r2SCAN+rVV10 gives a surface N atom (bonded to 3 Al, and to C of the adsorbate; level with the adsorbate-free surface's top heavy atom) beside intact adsorbed C2H4 on bare AlN(10-10) (coverage 1.08 per nm²) a N-Al bond length (min) of 1.86 Å, a maximum N–Al bond length of 1.94 Å and a r(N_surf–C_ads) of 1.52 Å.